Computed values

Mg2Ir2Al (Immm) / GGA-PBEsol (remark: without LO-TO splitting) / top zone-centre optical mode: 420 cm-1
ZrReSn2S8 (C2/m) / r²SCAN (remark: without LO-TO splitting) / top zone-centre optical mode: 356 cm-1